{"formula": "beta-Si3N4", "sg": "P63/m, No. 176", "case": "Mg substitutional on Si complexed with a Si-on-N antisite defect (MgSi–SiN), charge 0, spin 1/2, on the N site with 3 Si at a mean 1.73 Å, about Cs symmetry, nucleus: N with 3 Si at 1.72 to 1.76 Å, 1.76 Å from the atom with the most spin, mean of 2 alike", "xc": "DFT-HSE06", "¹⁴N A-tensor eigenvalue of smallest magnitude [MHz]": 15.2, "¹⁴N principal hyperfine coupling constant (middle by magnitude) [MHz]": 15.4, "largest-magnitude principal component of the nitrogen-14 hyperfine interaction [MHz]": 22.3, "core contribution to A_iso(¹⁴N) [MHz]": -1.91}